First-principles data

ωB97M-V//ωB97X-D3(BJ) gives the bimolecular gas-phase exchange Si(CH₂CH₃)₃(CH₃) + Zn(C₂H₅)₂ → Si(CH₂CH₃)₄ + Zn(C₂H₅)(CH₃) (remark: not checked against measurements) a H(TS) − H(separated reactants) at 298 K on the singlet (S = 0) surface of 201.3 kJ mol⁻¹.
CCSD(T)//ωB97X-D3(BJ) predicts that the bimolecular gas-phase abstraction step CH₃ + CrO₂Cl₂ → CH₃Cl + CrO₂Cl (remark: the same calculation in ωB97M-V missed its lab check on activation energies; its basis overbinds saddles with such heavy atoms, so the barrier is probably too low) has a ΔH‡ (298 K, doublet path, vs. separated reactants) of 14.1 kJ mol⁻¹.
transition-state theory on PBEsol with r²SCAN+rVV10's prefactor gives a single Ag adatom on monolayer 1T-SnS2 (remark: the same calculation in r2SCAN+rVV10 missed its lab check on barriers) a k_hop per path along the easiest direction (T = 25 °C) of 5.5e+06 s⁻¹, a k_hop per path along the easiest direction (T = 100 °C) of 7.2e+07 s⁻¹, a k_hop per path along the easiest direction (T = 250 °C) of 1.3e+09 s⁻¹ and a k_hop per path along the easiest direction (T = 400 °C) of 6.8e+09 s⁻¹.
r²SCAN ΔSCF on r²SCAN+rVV10 geometries predicts that a C atom (in C11H10Co2O5; bonded to H, C and 2 Co) of the adsorbed product of the step CCTBA → CO* + C11H10Co2O5* (CCTBA dissociates at its Co-C bond) on pristine iridium (111) substrate (coverage 0.98 per nm²) (remark: not checked against measurements; the product may have lower forms) has an initial-state part of the C 1s shift (relative to C bonded to H, C and 2 Co in gaseous CCTBA, after adding the adsorbate-free surface's work function) of 0.69 eV.
rev-vdW-DF2 predicts that the band of the bend of OH bonded to Ga and In (the higher in wavenumber of 2 such; one mode per cell) at the reacting site before the step O-MoO2Cl* + H2O → O-MoO2(OH)* + HCl (earlier: MoO2Cl2 binds at O-H and loses Cl as HCl) on amorphous InGaZnO₄ surface with 6.9 OH groups per nm² (1.2 nm² cell) (remark: not checked against measurements; one small patch, and a learned potential made the glass) has an integrated IR absorption intensity per cell, polarised along the surface normal of 0.3 km/mol.
ωB97M-V//ωB97X-D3(BJ) predicts that the gas-phase RuF₅···TiCl₄ adduct formed prior to ligand exchange to RuClF₄ and TiCl₃F (quartet) (remark: not checked against measurements) has a relative enthalpy at 298 K (vs. separated reactants) of -9.9 kJ mol⁻¹.
r²SCAN+rVV10 predicts that the reaction H(g) → H(surface) on H/GaN(101̄0) with 18.3 H atoms nm⁻² adsorbed on the originally clean surface (0.99 nm² cell) (remark: not checked against measurements; a rebuilt layer, which a real surface needn't reach) has a mean reaction energy between zero coverage and this coverage of -2.91 eV.
r²SCAN gives an O atom (bonded to 1 In and 2 Ga; 2.94 Å from the defect) at an O vacancy (charge 0; the missing O was bonded to 3 Ga; nearest metals Ga at 1.5 Å, Ga at 1.6 Å, Ga at 2.3 Å, In at 3.5 Å and Ga at 3.7 Å) in a-InGaO (In:Ga = 1:5) (remark: such values missed their lab check; a learned potential made the glass; the sign means little, as η is near 1) a ¹⁷O C_Q of 5.09 MHz and a η (EFG) of 0.97.
HSE06 on r²SCAN+rVV10 geometries gives Ca and Hf co-doped wurtzite AlN (8.33% and 8.33% of cation sites, respectively) ((0001) film at +2% biaxial strain, one quasi-random Al40Ca4Hf4N48 cell, lowest unconstrained path found for polarization reversal in 48 formula units) (remark: not checked against measurements) a barrier height for polarization switching of 60.7 meV per formula unit.
r²SCAN gives an added Cd atom in VN (space group #187) (having taken the site of one V, which it pushed off) (remark: a structure wasn't relaxed in its final electronic state) a Bader charge on Cd of 0.62 e, an atomic magnetic moment of cadmium of 0 μ_B, a defect relaxation volume of 28.1 Å3, a minimum Cd-N distance of 2.07 angstrom and a minimum Cd-V distance of 2.17 angstrom.
r²SCAN gives an O atom (bonded to 1 Ga and 3 Zn; 1.97 Å from the defect) at an O vacancy (charge +2; the missing O was bonded to 1 Ga and 3 Zn; nearest metals Ga at 2.1 Å, Zn at 2.3 Å, Zn at 2.4 Å, Zn at 2.5 Å and Zn at 3.2 Å) in a-GaZnO (Ga:Zn = 1:2) (remark: such values missed their lab check; a learned potential made the glass) a ¹⁷O C_Q of -4.05 MHz and a η (EFG) of 0.63.
harmonic transition-state theory on optB88-vdW//rev-vdW-DF2 predicts that SiHN(CH₃)₂_ad → N(CH₃)₂_ad + SiH_ad on NiSi(010) (Ni/Si-term., b < a < c) (remark: the same calculation in rev-vdW-DF2 missed its lab check on barriers) has a log10 k_fwd (s⁻¹) at 200 °C of 10.4, a log10 k_fwd (s⁻¹) at 300 °C of 11.0, a log10 k_fwd (s⁻¹) at 400 °C of 11.4 and a log10 of the site-normalized backward rate constant in s⁻¹ at unit coverages, 300 °C of 11.8.